According to PBEsol on HSE06 geometries, Li on Al's site next to O on N's site in wurtzite AlN in P63mc (charge +1, spin 1, about Cs symmetry, nucleus: N with 4 Al at 1.88 to 1.90 Å, 2.93 Å from the atom with the most spin, mean of 2 alike) has an a_iso(¹⁴N) of 0.79 MHz, an axial part b of the ¹⁴N hyperfine interaction (A∥ = a_iso + 2b) of 1.40 MHz, an e²Qq/h (¹⁴N) of 0.24 MHz and a net spin within the atom's Voronoi cell of 0.053 electrons.

According to PBEsol on r2SCAN geometries, sodium interstitial in amorphous Ni₆₀Nb₄₀ (relaxed from the largest voids, mean over sites) (remark: the same calculation in r2SCAN missed its lab check; a learned potential made the glass; single hops understate the barrier to diffusion) has an E_m of the easiest single hop of 2.12 eV.

At the PBEsol ΔSCF on r2SCAN+rVV10 geometries level, a surface N atom (bonded to 3 Si, and to Si of the adsorbate; 1.5 Å below the adsorbate-free surface's top heavy atom) beside the adsorbed product of the step SiCl3* → SiCl2* + Cl* (earlier: Si2Cl6 dissociates at its bond to SiCl3; SiCl3 = trichlorosilyl) on bare β-Si3N4(0001) (coverage 0.67 per nm²) (remark: its lab check passed, but had no case like this; the surface is metastable, as it has a lower form; the product may have lower forms) shows a N 1s core-level binding energy (CLBE, from the surface's pre-adsorption vacuum level, aligned to one measured peak) of 403.94 eV and a ΔE_B(N 1s) relative to the substrate line of 1.13 eV.

According to DD-PBE0 on HSE06 geometries, P on Si's site next to a vacancy of C in 3C-SiC in F-43m (3C polytype, charge 0, spin 1/2, about Cs symmetry, nucleus: Si with 3 C at 1.87 to 1.89 Å, with the most spin) (remark: the isotropic part lacks core polarization) has an isotropic hyperfine constant a(²⁹Si) of -274 MHz and an axial spin-dipolar term b of the ²⁹Si A-tensor (A∥ = a_iso + 2b) of -34.5 MHz.